Computed values

When Ge1 Se11 Ta6 in P-62m (two solute atoms near each other) is calculated with r2SCAN+D3(BJ)-ATM+SOC, the density of states within about 0.4 eV of the Fermi level is 0.592 states/eV per atom. When stannite Cu2HgGeS4 is calculated with SCAN0, the theoretical widest gap near the Fermi level is 1.857 eV and the theoretical gap between filled and empty levels is 1.857 eV. In experiments on Cu2HgGeS4 (high-temperature orthorhombic, Pmn21), the band gap is 1.6 eV. When a neutral Mg vacancy (site 2 of 2) in Mg3GeSi4N8 in C2 (32-atom cell) is calculated with r2SCANh, the theoretical widest gap near the Fermi level is 1.826 eV and the theoretical gap between filled and empty levels is 1.826 eV. We ran GGA-PBEsol on a neutral Si vacancy in GdMnSi in P4/nmm (24-atom cell, from the pure elements) and found that its formation energy is 3.8 eV. We ran GGA-PBEsol on Zn3Ga2Ge3N8 in P-4 and found that its shear modulus (Hill average) is 97.37 GPa, its Young's modulus (Hill average) is 247.8 GPa, its elastic constant C11 is 261.9 GPa and its elastic constant C12 is 141.1 GPa. When Fe2Pd6Ag in C2/m is calculated with HSE, the net magnetic moment is 0.9 μB/atom. When a neutral F self-interstitial (F_i) in F4 Pd1 Zn1 in I-4 (simulation box of 24 atoms) is calculated with GGA-PBEsol, the largest shift of a host atom is 0.100 Å. We ran r2SCAN+D4 on layered antiperovskite Na4OI2 and found that its formation energy is -1.6 eV/atom. We ran r2SCAN+rVV10+SOC on the (11-20) surface of GaAlAs2 in P-3m1 (11.2 Å film) and found that its work function is 5.6 eV. We ran GGA-PBEsol on a neutral In-on-Sc antisite (In_Sc) in Co1 In1 Ir1 Sc1 in F-43m (32-atom supercell, elemental reference states) and found that its formation energy is 1.8 eV. We ran MACE-MPA-0 (machine-learned potential) on a Pb atom occupying a Ge lattice site (Pb_Ge) (site 1 of 2) in Ge1 Pd2 in P31m (1/9 substitution) and found that its substitution energy is 1.8 eV. When a (110) film of Al3 Cu4 W1 (thickness ≈ 8 Å, Ir substituted for the outermost Al) is calculated with r²SCAN, the theoretical band gap is 0.0 eV. When the (11-20) surface of CsSrBr3 in R3c (8.4 Å film) is calculated with HSE, the theoretical band gap is 5.4 eV. We ran revPBE0 on Br3 Cs1 K2 in Immm and found that its theoretical widest gap near the Fermi level is 6.367 eV and its theoretical gap between filled and empty levels is 6.367 eV. We ran GGA-PBEsol on the Al1 Co1 Ir1 V1 (110) surface in F-43m (4.2 Å slab) and found that its surface energy is 2.3 J/m2. We ran HSE on a neutral Zn vacancy (site 2 of 3) in MgZn3O4 in Cc (32-atom cell, from the pure elements) (remark: doubtful: it includes the strain energy of another functional's geometry) and found that its formation energy is 7.0 eV. We ran r²SCAN on a neutral vacancy on the Ga sublattice (V_Ga) (site 2 of 5) in Al3 As6 Ga5 P2 in Pm (simulation box of 32 atoms) and found that its mean outward shift of the defect site's first shell of neighbours is -0.067 Å and its largest shift of a host atom is 0.162 Å. We ran HSE on Co1 Ge3 Pd3 Zr2 in Amm2 and found that its theoretical band gap is 0.0 eV. We ran r2SCAN+SOC on a Re atom occupying an In lattice site (Re_In) in orthorhombic lanthanum indate in Pnma (Re doping level: 25%) and found that its net spin moment of the cell is 1.928 μB, its largest spin moment on one atom is 1.603 μB and its largest orbital moment on one atom, in size is 0.089 μB. We ran GGA-PBEsol on Re4 Si2 Y1 in P42/mnm and found that its volume is 16 Å³/atom. When the (010) surface of BaCu2Al in Pmmn (3.5 Å film) is calculated with r²SCAN (remark: doubtful), the density of states within about 0.2 eV of the Fermi level is 0.718 states/eV per atom. We ran r²SCAN on Cr1 N1 Ta1 in P31m and found that its density of states within about 0.4 eV of the Fermi level is 0.656 states/eV per atom. We ran GGA-PBEsol on a neutral In-on-Sn antisite (In_Sn) (next to 3 Ag, 3 In and 6 Sn) in Ag3 In7 Sn2 in P3m1 (simulation box of 36 atoms) and found that its density of states within about 0.4 eV of the Fermi level is 0.399 states/eV per atom. We ran rVV10 on Br6 Na1 Ta1 in C2/m and found that its shear modulus (Hill average) is 7.13 GPa, its Young's modulus (Hill average) is 18.54 GPa and its Poisson's ratio (Hill average) is 0.300. We ran HSE on Ag2 Mg2 Sn2 Sr1 in R-3m and found that its density of states within about 0.2 eV of the Fermi level is 0.200 states/eV per atom. We ran GGA-PBEsol on Al4 Ga3 Sr2 Zn1 in P-4m2 and found that its density of states within about 0.4 eV of the Fermi level is 0.253 states/eV per atom. We ran r²SCAN on Ta2W2Se7Te in Pm (remark: doubtful: it includes the strain energy of another functional's geometry) and found that its formation energy is -0.7 eV/atom. We ran GGA-PBEsol on the In5 Sn6 (110) surface in C2/m (16.2 Å slab) and found that its density of states within about 0.2 eV of the Fermi level is 0.490 states/eV per atom. We ran HSE on titanium (Ti) in Im-3m and found that its theoretical band gap is 0.0 eV. Measurements on it find a band gap of 0 eV (β (bcc), metallic, no gap). When Sb substituting for Sn in SrSnF6 in P312 (1 in 6) is calculated with HSE, the theoretical widest gap near the Fermi level is 4.910 eV, the theoretical gap between filled and empty levels is 1.686 eV, the net spin moment of the cell is 1 μB and the largest spin moment on one atom is 0.243 μB. When the (311) facet of platinum (Pt) (9.5 Å slab) is calculated with WC, the work function is 5.6 eV. Measurements on Pt (Fm-3m) find a work function of 5.3 eV (electrode metal). When an Al atom occupying a Fe lattice site (Al_Fe) in Fe2 Ge2 Y1 in I4/mmm (1/10 substitution) is calculated with HSE, the density of states within about 0.4 eV of the Fermi level is 0.286 states/eV per atom, the spin polarisation near the Fermi level is -22.35 %, the net spin moment of the cell is 23.37 μB and the largest spin moment on one atom is 2.898 μB.